Crystal & Symmetry & Case & Functional & Result \\
\hline
trigonal MnRhTiO$_6$ & #163 & - & r²SCAN+U & Pugh's ratio B/G 1.80; longitudinal speed of sound 8.18 km s⁻¹; transverse sound velocity 4.62 km s⁻¹; mean acoustic wave velocity 5.14 km s⁻¹; Debye temperature θ$_D$ 715 K; κ$_{min}$ 2.1 W/(m·K) \\
tetragonal La$_5$GaTe$_8$ & #82 & - & r²SCAN+rVV10 & ΔE$_f$ -1.68 eV/atom \\
monoclinic K$_2$AgLaBr$_6$ & #14 & - & r²SCAN+rVV10 & electron effective mass along the b axis 17 mₑ; conduction-band effective mass 23° off the bc-plane normal 50 mₑ \\
tetragonal Cs$_2$ReBrCl$_5$ & #107 & - & r²SCAN+rVV10 & Cl 3p electron count per atom (filled states) 5.5; normalized first moment of the occupied Cl 3p projected density of states about the VBM -2.70 eV \\
tetragonal Hf$_2$Nb$_2$Zn & #139 & - & r2SCAN & ε″ (interband, 3 eV) 18; ε″ (interband, 5 eV) 11 \\
orthorhombic Na$_2$SrOsO$_5$ & #71 & - & HSE06 & largest sphere-integrated Os moment magnitude 0.84 μ_B \\
MgCu5Al7 & Imm2 & - & r2SCAN & ε$_1$ at 633 nm -6.7; dielectric loss factor ε″ at 633 nm wavelength 37 \\
NiIr2Zn4 & I4/mmm & - & r2SCAN & reflectivity (450 nm) 57 %; reflectivity (550 nm) 57 %; reflectivity (633 nm) 62 %; reflectivity (650 nm) 63 % \\
monoclinic BiCrSe$_3$ & #11 & - & r²SCAN+rVV10 & Bader volume averaged over Bi sites 23.9 Å3; Bader volume averaged over Cr sites 11.3 Å3; Bader volume averaged over Se sites 29.9 Å3 \\
monoclinic Y$_3$ScP$_4$ & #13 & - & r2SCAN & ε″ (interband, 0.5 eV) 0.72; ε″ (interband, 0.75 eV) 0.64; ε″ (interband, 1 eV) 7.2; ε″ (interband, 1.25 eV) 11; ε″ (interband, 1.5 eV) 13; ε″ (interband, 2 eV) 11 \\
monoclinic Zr$_8$Sn$_2$Sb & #12 & 121Sb Mössbauer spectroscopy & r2SCAN & isomeric shift of Sb referred to InSb 2.59 mm/s; quadrupole coupling eQV_zz at the Sb site 2.31 mm/s; EFG tensor eigenvalue V$_{zz}$ for Sb -5.26 ×10²¹ V/m²; η of the EFG at Sb 0.72 \\
orthorhombic NbVMn & #38 & - & r2SCAN & Bader volume averaged over Nb sites 16.3 Å3; Bader volume averaged over V sites 12.7 Å3; Bader volume averaged over Mn sites 14.7 Å3 \\
orthorhombic SrCaCdBi$_2$ & #36 & - & r²SCAN+rVV10 & EFG tensor eigenvalue V$_{zz}$ for Sr 1.44 ×10²¹ V/m²; η of the EFG at Sr 0.27; magnitude of C$_Q$(Sr) 10.6 MHz; highest-frequency Sr NQR line 1.76 MHz; EFG tensor eigenvalue V$_{zz}$ for Ca 0.82 ×10²¹ V/m²; η of the EFG at Ca 0.24 \\
C38H32Cl4Si2 & P-1 & - & r²SCAN+rVV10 & ΔE$_f$ -0.01 eV/atom \\
triclinic AuBr$_2$ & #2 & - & r²SCAN+rVV10 shifted to the HSE06 gap & RI at 589 nm (vibration direction 46° from b) 1.36; 589 nm refractive index along an indicatrix axis inclined at 21° to a 2.51; refractive index n for 589 nm light polarised at 27° to the c axis 3.10 \\
monoclinic EuLuAuTe$_3$ & #11 & - & HSE06 & calculated minimum direct band gap 0.44 eV \\